a free-standing (001) film of 6 cation layers cut from tetragonal (P42/nmc) Hf0.5Zr0.5O2, indexed on a 3.6 × 3.6 × 5.2 Å cell, Hf and Zr in alternate planes, with 2 H2O taken up on each face per 26 Å² cell; one-shot HSE06 on r2SCAN+rVV10 orbitals and geometries (remark: not checked against measurements; it may have no barrier to the lower form; sensitive to the arrangement of H; only metastable; the k-mesh can miss a band edge); energy from the valence band maximum to the vacuum level (average of both surfaces) 7.28 eV; E_vac − E_CBM averaged over both faces 1.30 eV; computed bandgap (counting any surface states) 5.98 eV
isolated slab with 2 metal-atom layers built from bulk ferroelectric Pca21 ZrO2 in the (001) orientation, polar axis [001], adsorbed species: OH⁻ (positive face) and H⁺ (negative face), 1 each per 27 Å²; r2SCAN+rVV10 (remark: the same calculation in HSE06 missed its lab check; it may have no barrier to the lower form; sensitive to the arrangement of H; only metastable; the k-mesh can miss a band edge); ionization energy from the bulk VBM at the positive polar surface 6.91 eV; ionization energy from the bulk VBM at the negative polar surface 6.62 eV
a free-standing (011) film of 4 cation layers cut from monoclinic (P21/c) HfO2, bare; r2SCAN+rVV10 (remark: the same calculation in HSE06 missed its lab check; the k-mesh can miss a band edge); ionization energy from the bulk VBM averaged over both surfaces 6.39 eV